DFT results

Q: What does r²SCAN with independent particles and HSE06's gap, where absorption reaches 1 per μm give for NbCuK₂Se₄ (Fddd, no. 70) (gap: HSE06, wavelength: 589, thickness: 500) (remark: by direct transitions alone, 0.26 eV above the indirect gap)?
A: The photon energy at which absorption reaches 1 per μm is 2.83 eV.

Q: What does r²SCAN+rVV10 with independent particles and HSE06's gap, where absorption reaches 1 per μm give for HgAg₂SiSe₂S₂ (Pmn2₁, no. 31) (remark: 0.43 eV above the gap)?
A: The photon energy at which absorption reaches 1 per μm is 1.55 eV.

Task: estimate the r²SCAN with independent particles and HSE06's gap, where absorption reaches 1 per μm result for Ru₂Cd₃O₉ (P1̄, no. 2) (remark: by direct transitions alone, 0.02 eV above the indirect gap).
Answer: photon energy at which absorption reaches 1 per μm 1.65 eV

Task: estimate the r²SCAN with independent particles and HSE06's gap, where absorption reaches 1 per μm result for MgBeSe2 (Pna21).
Answer: photon energy at which absorption reaches 1 per μm 4.20 eV